CCSD(T)//PBE0-D3(BJ) predicts that the gas-phase reaction In(OEt)3 → In(OH)(OEt)2 + C2H4 (remark: not checked against measurements) has an enthalpy of reaction at 298 K of 49.1 kJ/mol.
rev-vdW-DF2//PBE0-D3(BJ) predicts that the gas-phase reaction RuF4 → RuF3 + F (remark: not checked against measurements) has an enthalpy of reaction at 298 K of 403.7 kJ/mol.